Pt3Mg2Cu [P-3m1]
functional: GGA-PBEsol
lowest zone-center optical phonon frequency (negative if imaginary): 44.83 cm-1

Cd6SeS3Te2 [C2], shear strain of +2.4% between the [100] and [010] directions
functional: HSE
lowest zone-center optical phonon frequency (negative if imaginary): 39.84 cm-1

SnGeO2 [P4/nmm], uniaxially strained by +1% along [100]
functional: rev-vdW-DF2
lowest zone-center optical phonon frequency (negative if imaginary): -34.64 cm-1

Ga2AlSbTe3 [Cm]
functional: PET-OMAD-S (machine-learned potential)
lowest zone-center optical phonon frequency (negative if imaginary): 31.17 cm-1

BaYF5 [P4/mmm]
functional: GGA-PBEsol
lowest zone-center optical phonon frequency (negative if imaginary): 89.30 cm-1
mean clamped-ion dielectric constant: 2.735
directionally averaged long-wavelength refractive index: 1.654
birefringence Δn (ne − no): -0.025

Cd2PtO4 [Pbam], on the lattice of Ca2PtO4
functional: HSE
lowest zone-center optical phonon frequency (negative if imaginary): 65.63 cm-1

Sr3In2O5Se [P4/mmm], at the lattice parameters of Ba3In2O5Se
functional: GGA-PBEsol
lowest zone-center optical phonon frequency (negative if imaginary): -105.4 cm-1

Rb2TlPO4 [Imm2]
functional: r2SCAN+D3(BJ)-ATM
lowest zone-center optical phonon frequency (negative if imaginary): 29.73 cm-1
mean clamped-ion dielectric constant: 3.045
directionally averaged long-wavelength refractive index: 1.745

Cd4ZnS5 [I-4m2]
functional: HSE
lowest zone-center optical phonon frequency (negative if imaginary): 45.10 cm-1

Ta2Mo2CN [P-3m1]
functional: HSE
lowest zone-center optical phonon frequency (negative if imaginary): 61.92 cm-1

Ti2ZrVGe2 [P-4m2], -1.5% equibiaxial strain in (001)
functional: r²SCAN
lowest zone-center optical phonon frequency (negative if imaginary): 114.9 cm-1

La2PSb [P4/mmm]
functional: LDA
lowest zone-center optical phonon frequency (negative if imaginary): 68.31 cm-1